Calculated properties

| formula | symmetry | case | method | remark | result |
|---|---|---|---|---|---|
| clean AlN(000-1) with a 2×2 Al-adatom reconstruction | - | reaction NH2N(CH3)2(g) → NH2* + N(CH3)2* (dissociative adsorption; NH2 goes to the N rest atom and N(CH3)2 to the Al adatom) at an adatom and the nearest rest atom (bare Al and bare N), 1.00 nm² cell | transition-state theory on HSE06-D3(BJ)//r²SCAN+rVV10 | r2SCAN+rVV10 missed its lab check on barriers | log10 of the rate of crossing the barrier in s⁻¹ (from the gas at 1 Torr, per free site, 1100 °C) 3.9; log10 of the rate of crossing the barrier in s⁻¹ (from the gas at 1 Torr, per free site, 1350 °C) 3.6; log10 of the rate of crossing the barrier in s⁻¹ (from the gas at 1 Torr, per free site, 1600 °C) 3.5; log10 of the rate constant of crossing the barrier in s⁻¹ (from the adsorbed state, 1100 °C) 6.8; log10 of the rate constant of crossing the barrier in s⁻¹ (from the adsorbed state, 1350 °C) 7.8; log10 of the rate constant of crossing the barrier in s⁻¹ (from the adsorbed state, 1600 °C) 8.5 |
| GeS2 in non-crystalline form | - | one Xe atom, at one cell's lowest site, centred 3.34 Å from the nearest atom of the undisturbed glass, closest contact Xe to S 3.51 Å | PBE0-D3(BJ) on r²SCAN+rVV10 geometries | not checked against measurements; a learned potential made the glass | solution energy (from the free gas, negative if bound) -0.28 eV |
| SiCl4 adsorbate on the CoSi(100) slab with mixed Co–Si termination and a pre-existing Cl adlayer of 6.8 atoms/nm² | - | 1.17 nm² cell | rev-vdW-DF2 | - | net Bader charge on the adsorbate 0.00 e; work function change on adsorption -0.08 eV; highest harmonic wavenumber of the adsorbate 594 cm-1 |
| amorphous In-Ga oxide (In:Ga = 1:2) | - | O atom (bonded to 3 Ga; 2.89 Å from the defect) at an O vacancy holding two H (charge +2; as one H on metal and a hydroxyl; the missing O was bonded to 3 Ga; nearest metals Ga at 2.0 Å, Ga at 2.1 Å, Ga at 2.3 Å, Ga at 2.8 Å and Ga at 3.1 Å) | HSE06 on r²SCAN geometries | such values missed their lab check; a learned potential made the glass | quadrupole coupling C_Q of ¹⁷O 5.99 MHz |
| the reaction CoCp(CO)2(g) + 5 HCOOH(g) → Co(s) + 12 CO(g) + 15/2 H2(g) | - | - | RPBE//rev-vdW-DF2 | this method missed its lab check, putting depositions too far uphill | electronic reaction energy 11.49 eV; reaction free energy with each gas at 1 bar (200 °C) 0.40 eV; reaction free energy with each gas at 1 bar (300 °C) -1.47 eV; reaction free energy with each gas at 1 bar (400 °C) -3.36 eV |
| substitutional W at the Σ5(310)[001] symmetric tilt grain boundary in fcc Cu | - | one W atom per 0.20 nm² of boundary, pulled along its normal at 0 K with the lateral lattice held, 40-site bicrystal 3.6 Å across at its narrowest with boundaries 12 Å apart, strain counted from the clean bicrystal's length | r2SCAN | not fully relaxed | radius of the largest void, to the nearest nucleus (at 21% strain) 2.6 Å; largest lateral slip between neighbouring atoms (at 21% strain) 1.3 Å |
| CoCp(CO)2 adsorbed on Si-terminated CoSi2(111) precovered with 6.1 I per nm² | - | 1.49 nm² cell | optB88-vdW//rev-vdW-DF2 | the same calculation in rev-vdW-DF2 missed its lab check on clean surfaces; the search may have missed a lower arrangement of the layer; it binds differently on the clean surface | change in adsorption energy from the clean surface (positive if weaker) 0.65 eV |
| alpha-Al2O3 | R-3c | F on O's site, net spin 1 μB at charge 0 and 0 μB at charge -1 | r²SCAN + one-dimensional multiphonon theory with HSE06 coupling | one charge is never the lowest (negative U); it has rearranged away from the named sites; one vibration describes it poorly; from an extrapolated curve; such values missed their lab check badly, and real capture can be far faster | direct multiphonon capture cross-section at 300 K (electron capture at charge 0) 5.6e-19 cm² |